DFT results

According to r²SCAN-D4//ωB97X-D3(BJ), gaseous RuOCl2(CO)2 (remark: spin-contaminated; a ground state's spin is unsure) has an energy of the triplet relative to the singlet of 0.9 kJ/mol.

At the PW6B95-D3(BJ)//ωB97X-D3(BJ) level, gaseous Cu(CH3N(CH3)CH2CH(CH2)O)(dmap) (dmap: 1-dimethylamino-2-propoxide) (remark: a species has a lower, rearranged form) shows an energy of the triplet relative to the singlet of 24.0 kJ/mol.

At the r²SCAN-D4//ωB97X-D3(BJ) level, gaseous Ni(NH2NH)(EtCp) shows an energy of the triplet relative to the singlet of 35.5 kJ/mol.

According to ωB97M-V//ωB97X-D3(BJ), gaseous Cu(NH2)2I (remark: spin-contaminated) has an energy of the triplet relative to the singlet of 15.6 kJ/mol.

At the PW6B95-D3(BJ)//ωB97X-D3(BJ) level, gaseous Rh(CH3N(CH3)NH)Cl2 shows an energy of the triplet relative to the singlet of 24.6 kJ/mol.

According to PBE0-D3(BJ)//ωB97X-D3(BJ), gaseous Ru(CH3CH(CH3)O)Cl3 has an energy of the triplet relative to the singlet of 18.9 kJ/mol.